First-principles data

the reactant complex of the gas-phase oxidative addition Cu(acac) + H2O → CuH(acac)(OH) (singlet; acac: acetylacetonate) was studied in ωB97X-D3(BJ), where its relative entropy at 298 K and 1 bar (vs. separated reactants) equals -124.8 J/(mol K) and its Hirshfeld charge of the first reactant fragment equals -0.13 e.
The zinc-arsenic pair (Zn_Ga–As_N) in GaN (in its lowest form at each charge) was studied in DD-r2SCAN (remark: not checked against measurements), where its lowest eigenvalue of the elastic dipole tensor in charge state 0 (positive for lattice expansion) equals 16.9 eV, its intermediate eigenvalue of the elastic dipole tensor in charge state 0 (positive for lattice expansion) equals 23.7 eV and its largest principal value of the elastic dipole tensor in charge state 0 (positive for lattice expansion) equals 25.3 eV.
An O atom (bonded to 3 Ga at 1.86 to 1.92 Å) in amorphous indium gallium oxide with an atomic In:Ga ratio of 1:2 (defect-free, quenched sample 5) was studied in HSE06 on r2SCAN geometries (remark: such values missed their lab check; a learned potential made the glass), where its ¹⁷O QCC (C_Q) equals 6.64 MHz.
The sulfur-carbon pair (S_N–C_B) in BN (F-43m) (charge +1, spin 1/2, about C3v symmetry, nucleus: S with 3 B at 1.77 Å and 1 C at 1.99 Å, part of the defect, 1.99 Å from the atom with the most spin) was studied in PBEsol on HSE06 geometries, where its e²Qq/h of ³³S equals 3.42 MHz and its spin density integrated over the atom's Voronoi cell equals 0.167 electrons.
Mg on Ti's site in amorphous TiB2 (mean over sites) was studied in PBEsol on r2SCAN geometries (remark: not checked against measurements; a learned potential made the glass; other atoms move most in some hops; some hops end in hardly any well; sites were chosen for an easy hop of the host's atom), where its migration energy for exchange with a neighbouring Ti vacancy equals 0.74 eV and its vacancy-mechanism activation energy referenced to Ti self-diffusion, ΔEm − Eb with Eb positive for attraction equals -1.14 eV.
Within r2SCAN, Ga on Al's site next to Y on Al's site in wurtzite AlN (P63mc) (charge 0) (remark: such values missed their lab check, which had only other elements) is found to have an initial-state Al 2p BE shift vs. pristine bulk (one atom at 3.9 Å from the defect center, lower-valued of 2 distinct environments there) of -0.05 eV, an initial-state ΔEB(Al 2p) w.r.t. perfect crystal (one atom at r = 3.9 Å from defect center, higher-valued of 2 site types at this r) of 0.05 eV, an average change in aluminum 2p binding energy from its perfect-crystal value for 4 atoms 4.5 Å from the defect center (initial-state approximation) of -0.05 eV, an Al 2p EB(defective) − EB(pristine) in the initial-state picture for an atom 5.6 Å from the defect centre of -0.20 eV and an Al 2p EB(defective) − EB(pristine) in the initial-state picture for an atom 6.2 Å from the defect centre of 0.26 eV.
Ir(100) with adsorbed CCHC was studied in rev-vdW-DF2 (remark: this method missed its lab check), where its formation energy ΔEf with respect to gaseous CH4 and H2 equals 3.81 eV.
Within r2SCAN on r2SCAN+rVV10 geometries, the adsorbed product of the step O-H* + Si2Cl6 → O-Si(SiCl3)Cl2* + HCl (SiCl3 = trichlorosilyl) on α-SiO2(0001) (quartz) with 9.7 geminal Si–OH groups per nm² (coverage 0.70 per nm²) (remark: the product may have lower forms) is found to have an E_vac(with adsorbate) − E_vac(without adsorbate) of -0.02 eV.
Within r2SCAN, a Ga atom (bonded to 4 O; 3.70 Å from the defect) at an O vacancy holding one H (charge +1; as H on metal; the missing O was bonded to 2 Ga and 2 Zn; nearest metals Ga at 2.2 Å, Zn at 2.4 Å, Ga at 2.4 Å, Zn at 2.6 Å and Ga at 3.5 Å) in amorphous gallium zinc oxide with an atomic Ga:Zn ratio of 2:1 (remark: not checked against measurements; a learned potential made the glass; without the cell's charged background, about 0.2 eV higher per unit of positive charge; with the core hole its sign may differ) is found to have an initial-state ΔBE(Ga 1s) vs. the Ga mean in the defect-free film of -0.06 eV and an initial-state Ga 1s core-level binding energy shift relative to the same atom in the defect-free structure of 0.09 eV.
The etch step PF3(g) → F (on 3 Y) + PF2 (on 1 O and 1 Y) (PF3 breaking its P-F bond) on adsorbate-free bixbyite Y2O3(111) (1.94 nm² cell) was studied in rev-vdW-DF2//r2SCAN+rVV10 (remark: not checked against measurements; the adsorbed state is a chemically bound adduct; the path starts from an adduct), where its ΔE_ads prior to reaction (< 0 when bound) equals -1.08 eV.
the reaction Ti(CH3)2Cp2* → Ti(CH3)Cp2* + CH3* on Si-terminated C54-TiSi2(111) precovered with 7.7 CH3 per nm² (1.82 nm² cell) was studied in harmonic transition-state theory on RPBE//rev-vdW-DF2 (remark: the surface itself rearranges; may be too fast, as any rise to the separated fragments isn't counted; the reactant is unbound in this method, so this means little), where its log10 of the rate constant of the forward reaction in s⁻¹ at 200 °C equals -5.0, its log10 of the rate constant of the forward reaction in s⁻¹ at 300 °C equals -2.0 and its log10 of the rate constant of the forward reaction in s⁻¹ at 400 °C equals 0.1.
Within B3LYP-D4/C-PCM, the first transition structure in the reaction where the OH⁻ anion cleaves the Si–N bond of Si(OH)3–NHSiH3 (a molecular model of silicon nitride) in water (6 further explicit waters, etchant at 1 mol/L, associative path; at this point: Si-O forms and 2 H transfers) is found to have a distance between the central Si and the leaving N of 1.727 Å, an abs(ν_imag) of 299 cm-1, a r(Si–O, forming) of 2.078 Å and a ∠(incoming group···central atom–leaving group) of 83 degrees.
Within rev-vdW-DF2//r2SCAN+rVV10, the reaction Ni(py)2* + 2 F* → Ni vacancy + NiF2(py)2(g) (py = pyridine) at a top Ni atom (originally bonded to 5 F) on NiF2(110) (1.20 nm² cell) (remark: not checked against measurements; a state may be metastable; a structure isn't fully relaxed; another spin state is close in energy; its electronic state is in doubt) is found to have an E_des(etch product) of 3.45 eV.
Within PBE0-D3(BJ)//ωB97X-D3(BJ), the gas-phase protolysis IrCl3 + N2H4 → Ir(NH2NH)Cl2 + HCl (remark: the same calculation in ωB97M-V missed its lab check on transition metals' reaction enthalpies; strong spin-orbit coupling is left out) is found to have an enthalpy of reaction at 298 K of -68.7 kJ mol⁻¹.
Vacancy-mediated tungsten diffusion in OsAl (Pm-3m) (on Al's site, paired with a vacancy of Al, rich limits set by the pure elements or spontaneous vacancies, ignoring other compounds) was studied in PBEsol on r2SCAN geometries (remark: the same calculation in r2SCAN missed its lab check; diffusion in real samples may be far faster), where its diffusion activation energy at the equilibrium vacancy concentration under Os-rich conditions equals 7.73 eV and its diffusion activation energy at the equilibrium vacancy concentration under Al-rich conditions equals 8.43 eV.
the aqueous cleavage of the Zn-S bond of Zn(OH)(H2O)2-SH (a cluster model of ZnS) by acid hydrolysis with H3O⁺ (3 further explicit waters, etchant at 1 mol/L, hydrolysis) was studied in PBE0-D3(BJ)/SMD//B3LYP-D4 (remark: this method missed its lab check; the change with temperature is unreliable; the metal has fewer neighbors than in many solids, so may react far more easily than its film; the metal may hold too few waters; ωB97M-V's barriers on metals are below measured ones), where its log₁₀(k_TST/s⁻¹) per bond (80 °C, [etchant] = 1 M) equals 3.2 and its log₁₀(k_TST/s⁻¹) per bond (160 °C, [etchant] = 1 M) equals 5.0.